DFT results

Within scalar-relativistic r2SCAN, an isolated neutral Na–Re atom pair (lowest electronic state found, relative to the separate atoms) (remark: not checked against measurements) is found to have an interaction energy at a separation of 0.25 Å of 7864.4 eV, an interaction energy at a separation of 0.3 Å of 5011.5 eV, an interaction energy at a separation of 0.35 Å of 3337.5 eV, an interaction energy at a separation of 0.4 Å of 2316.9 eV, an interaction energy at a separation of 0.45 Å of 1656.8 eV and an interaction energy at a separation of 0.5 Å of 1204.4 eV.
Within scalar-relativistic CCSD(T), an isolated pair of neutral Hg and Pb atoms (lowest electronic state found, relative to the separate atoms) (remark: not checked against measurements) is found to have an interaction energy at a separation of 0.9 Å of 661.6 eV, an interaction energy at a separation of 1 Å of 418.6 eV and an interaction energy at a separation of 1.1 Å of 270.9 eV.
an isolated neutral Cu–Zr atom pair (lowest electronic state found, relative to the separate atoms) was studied in scalar-relativistic CCSD(T) (remark: not checked against measurements; less sure, as one determinant describes the pair poorly), where its interaction energy at a separation of 1.6 Å equals 6.603 eV, its interaction energy at a separation of 1.8 Å equals 2.024 eV and its interaction energy at a separation of 2 Å equals -0.159 eV.
Within scalar-relativistic ωB97M-V, an isolated neutral Cl–Sr atom pair (lowest electronic state found, relative to the separate atoms) (remark: not checked against measurements) is found to have an interaction energy at a separation of 1.8 Å of 3.414 eV, an interaction energy at a separation of 2 Å of -1.060 eV and an interaction energy at a separation of 2.2 Å of -3.185 eV.
an isolated pair of neutral Be and Zn atoms (lowest electronic state found, relative to the separate atoms) was studied in scalar-relativistic CCSD(T) (remark: not checked against measurements), where its interaction energy at a separation of 1.4 Å equals 6.796 eV, its interaction energy at a separation of 1.5 Å equals 5.040 eV, its interaction energy at a separation of 1.6 Å equals 3.692 eV, its interaction energy at a separation of 1.8 Å equals 1.879 eV, its interaction energy at a separation of 2 Å equals 0.937 eV and its interaction energy at a separation of 2.4 Å equals 0.176 eV.
an isolated neutral Ca–W atom pair (lowest electronic state found, relative to the separate atoms) was studied in scalar-relativistic Hartree-Fock (remark: not checked against measurements), where its interaction energy at a separation of 0.7 Å equals 629.5 eV, its interaction energy at a separation of 0.8 Å equals 378.5 eV and its interaction energy at a separation of 0.9 Å equals 234.5 eV.
Within scalar-relativistic PBE0, an isolated pair of neutral Mn and Bi atoms (lowest electronic state found, relative to the separate atoms) (remark: not checked against measurements; lacks spin-orbit coupling, which matters here) is found to have an interaction energy at a separation of 1 Å of 198.8 eV, an interaction energy at a separation of 1.1 Å of 131.7 eV, an interaction energy at a separation of 1.2 Å of 87.59 eV, an interaction energy at a separation of 1.3 Å of 58.18 eV, an interaction energy at a separation of 1.4 Å of 38.64 eV and an interaction energy at a separation of 1.5 Å of 25.40 eV.
an isolated neutral W–Os atom pair (lowest electronic state found, relative to the separate atoms) was studied in scalar-relativistic r2SCAN (remark: not checked against measurements), where its interaction energy at a separation of 0.45 Å equals 7418.3 eV, its interaction energy at a separation of 0.5 Å equals 5215.3 eV, its interaction energy at a separation of 0.6 Å equals 2629.2 eV, its interaction energy at a separation of 0.7 Å equals 1423.7 eV, its interaction energy at a separation of 0.8 Å equals 805.1 eV and its interaction energy at a separation of 0.9 Å equals 466.7 eV.
Within scalar-relativistic Hartree-Fock, an isolated pair of neutral H and Rh atoms (lowest electronic state found, relative to the separate atoms) (remark: not checked against measurements) is found to have an interaction energy at a separation of 0.25 Å of 593.9 eV, an interaction energy at a separation of 0.3 Å of 409.1 eV, an interaction energy at a separation of 0.35 Å of 288.9 eV, an interaction energy at a separation of 0.4 Å of 206.2 eV, an interaction energy at a separation of 0.45 Å of 148.4 eV and an interaction energy at a separation of 0.5 Å of 107.7 eV.
an isolated pair of neutral Mn and Sr atoms (lowest electronic state found, relative to the separate atoms) was studied in scalar-relativistic MP2 (remark: not checked against measurements), where its interaction energy at a separation of 0.8 Å equals 305.3 eV, its interaction energy at a separation of 0.9 Å equals 180.8 eV, its interaction energy at a separation of 1 Å equals 111.2 eV, its interaction energy at a separation of 1.1 Å equals 69.00 eV, its interaction energy at a separation of 1.2 Å equals 42.73 eV and its interaction energy at a separation of 1.5 Å equals 10.87 eV.
Within scalar-relativistic Hartree-Fock, an isolated neutral Ba–Tl atom pair (lowest electronic state found, relative to the separate atoms) (remark: not checked against measurements) is found to have an interaction energy at a separation of 0.9 Å of 611.0 eV, an interaction energy at a separation of 1 Å of 389.4 eV and an interaction energy at a separation of 1.1 Å of 252.7 eV.
Within scalar-relativistic ωB97M-V, an isolated neutral Cr–Os atom pair (lowest electronic state found, relative to the separate atoms) (remark: not checked against measurements; lacks spin-orbit coupling, which matters here) is found to have an interaction energy at a separation of 1.6 Å of 2.635 eV, an interaction energy at a separation of 1.8 Å of 0.121 eV and an interaction energy at a separation of 2 Å of -0.811 eV.
Within scalar-relativistic PBE0, an isolated neutral In–Ba atom pair (lowest electronic state found, relative to the separate atoms) (remark: not checked against measurements) is found to have an interaction energy at a separation of 1.4 Å of 63.48 eV, an interaction energy at a separation of 1.5 Å of 44.75 eV, an interaction energy at a separation of 1.6 Å of 31.68 eV, an interaction energy at a separation of 1.8 Å of 15.92 eV, an interaction energy at a separation of 2 Å of 7.907 eV and an interaction energy at a separation of 2.2 Å of 3.789 eV.
an isolated neutral Zn–Hg atom pair (lowest electronic state found, relative to the separate atoms) was studied in scalar-relativistic MP2 (remark: not checked against measurements), where its interaction energy at a separation of 2.4 Å equals 0.438 eV, its interaction energy at a separation of 2.6 Å equals 0.145 eV and its interaction energy at a separation of 2.8 Å equals 0.015 eV.
an isolated pair of neutral Al and Y atoms (lowest electronic state found, relative to the separate atoms) was studied in scalar-relativistic LDA (remark: not checked against measurements), where its interaction energy at a separation of 1.8 Å equals 3.627 eV, its interaction energy at a separation of 2 Å equals 0.995 eV, its interaction energy at a separation of 2.2 Å equals -0.539 eV and its interaction energy at a separation of 2.4 Å equals -1.487 eV.
Within scalar-relativistic LDA, an isolated neutral C–Cd atom pair (lowest electronic state found, relative to the separate atoms) (remark: not checked against measurements) is found to have an interaction energy at a separation of 0.45 Å of 817.2 eV, an interaction energy at a separation of 0.5 Å of 612.1 eV, an interaction energy at a separation of 0.6 Å of 343.1 eV, an interaction energy at a separation of 0.7 Å of 194.6 eV, an interaction energy at a separation of 0.8 Å of 114.1 eV and an interaction energy at a separation of 0.9 Å of 69.30 eV.